monolayer GaSe/Ag (111)
functional: r²SCAN+rVV10
work of separation without relaxation: 0.503 J/m^2
interlayer distance: 2.87 Å
contact work function: 4.54 eV
ΔE_vac on adding the sheet: -0.595 eV

monolayer MoSSe (S side down)/Pt (110)
functional: r²SCAN+rVV10
work of separation without relaxation: 1.67 J/m^2
interlayer distance: 2.16 Å
contact work function: 5.41 eV
ΔE_vac on adding the sheet: -1.01 eV